Computed values

In2PSb in R3m, rhombohedral by PW91 => lowest Γ-point phonon frequency excluding acoustic modes (imaginary reported as negative) 41.46 cm⁻¹
GeSi4 in R-3m, rhombohedral, Sb substituting for Si (site 3 of 4), 1 in every 32 substituted by GGA-PBEsol => substitution energy 0.90 eV